Calculated properties

Formula & Theory & Remark & Material density [g cm⁻³] & Elastic modulus (E) [GPa] & Average cation coordination & Mean bond distance [Å] & E_form [eV atom⁻¹] \\
\hline
non-crystalline Zr0.53Hf0.33Al0.14Ox & r2SCAN+rVV10 & a learned potential made the glass & 6.600 & 143 & 6.30 & 2.093 & -3.63 \\